First-principles data

According to PBEsol, neutral V(Al) (site 3 of 3) in AgAl6 (space group I4/mmm) (35-site supercell, μ_Ag at the Ag-rich limit) has an E_form of 0.67 eV.
At the PBEsol level, Co2PtNi4 (space group Imm2) shows a V/N of 11.2 Å3/atom.
At the r2SCAN level, neutral H(i) in MnPd7 (space group Fm-3m) (32-atom host supercell) (remark: not the ground state) shows a density of states within about 0.4 eV of the Fermi energy of 0.908 states/eV per atom, a spin polarization near EF of -29.46 %, a total magnetic moment per cell of 27 Bohr magnetons and a maximum site-projected spin moment of 4.369 Bohr magnetons.
At the HSE06 level, the (001) surface of Sc6Ru5Sn (space group Immm) (20.3 Å film) shows a calculated Eg of 0.00 eV.
At the HISS level, LaPbO (space group P4/nmm) shows a V/N of 24.1 Å3/atom.
According to HISS, BaCdOS(11-20) surface (space group P6_3mc) (t_film = 8.3 Å) has a calculated minimum direct band gap of 3.678 eV.
According to PBEsol, neutral V(O) (next to 3 Cd and 1 Cu) in CuCd6InO8 (space group P-42m) (32-atom cell, chemical potentials of the pure elements) has an E_form of 2.14 eV.
At the rVV10 level, neutral V(Ti) in TiTe2 (space group R-3m) (36-atom host supercell) (remark: doubtful: it relaxed to a cell whose proportions differ from the given one's by over 8%) shows a density of states within about 0.4 eV of the Fermi energy of 0.552 states/eV per atom.